Calculated properties

BaPbCa2SbBiS in No. 107 / rSCAN (remark: doubtful: the cell and its end members may not have kept one structure) / energy of mixing from Ba2Ca2SbBiS and Pb2Ca2SbBiS in the I4mm structure -15.40 meV/atom
In5PAs3Sb in No. 5 / DFT-HSE06 / calculated widest gap near the Fermi level 0.315 eV / calculated gap between filled and empty levels 0.315 eV
Sc2ZnAl3 in P63/mmc, (10-10) surface, 4.6 Å film / DFT-r2SCAN / mean distance to the nearest neighbour 2.741 Å / distance between the film's outermost nuclei 3.497 Å / shortest distance between two atoms 2.558 Å
NbRu5Si4 in P4/mmm, (110) surface, 4.1 Å film / DFT-PBEsol / work function 4.7 eV
Au2SeCl2 in No. 2 / rVV10 / calculated widest gap near the Fermi level 0.899 eV / calculated gap between filled and empty levels 0.159 eV
InSb2Te4, neutral tellurium antisite on the indium site (Te_In) in a sheet, 28-site supercell / DFT-r2SCAN / height between the outermost atoms 11.34 Å / mean outward shift of the defect site's first shell of neighbours 0.064 Å / largest shift of a host atom 0.329 Å
VCr7 in No. 139, (100) face, thickness t = 8.0 Å / r2SCAN+rVV10 / surface energy 3.9 J/m2
RbLiH2Br2Cl2 in C2 / DFT-PBEsol / mean electron effective mass 0.41 m_e
TaTi2SiC4 in P3m1, (11-20) surface, 8.2 Å film / MACE-MPA-0 (machine-learned potential) / surface energy 1.8 J/m2
LaYO3 in R-3 / MACE-MPA-0 (machine-learned potential) / bulk modulus 117 GPa
CaRhSiN in No. 129, neutral nitrogen antisite on the silicon site (N_Si), 32-site supercell / DFT-PBEsol / density of states within about 0.4 eV of the Fermi level 0.188 states/eV per atom
W3Mo2Ni in No. 38 / EAM (force field) / volume 15 Å³/atom